Calculations on Mg₂CdO₃(101̄0) in P3̄m1, no. 164 (film 8.1 angstroms in thickness) with r2SCAN yield a work function φ of 3.67 eV.
With PET-MAD-S 1.6+D3(BJ) (machine-learned potential), we obtain for CsPbBrCl2 in P4/mmm (remark: doubtful: the cell and its end members may not have kept one structure) an E_mix (ref. CsPbBr₃ and CsPbCl₃, both Pm3̄m) of 1.896 meV per atom.